DFT results

crystal & space group & functional & result \\
\hline
Mn2IBr3 & P-3m1 & r2SCAN+U+rVV10 & sizes of spin moments (with spin-orbit coupling, Mn) 4.57 μB \\
NpCl3F & C2/m & r2SCAN+rVV10 & sizes of spin moments (with spin-orbit coupling, Np) 2.28 μB; net spin moment (with spin-orbit coupling) 2.86 μB per formula unit \\
AcVGe3 & P63/mmc & DFT-r2SCAN & sizes of spin moments (with spin-orbit coupling, V) 1.77 μB \\
CrMoTe4 & P1 & r2SCAN+rVV10 & sizes of spin moments (with spin-orbit coupling, Cr) 2.88 μB; net spin moment (with spin-orbit coupling) 0.10 μB per formula unit \\